{"compound": "Ba3Sr5Bi8O20", "space_group": "Pm", "method": "MACE-MPA-0 (machine-learned potential)", "energy of mixing from Sr2Bi2O5 and Ba2Bi2O5 in the Pnma structure [meV/atom]": 0.126}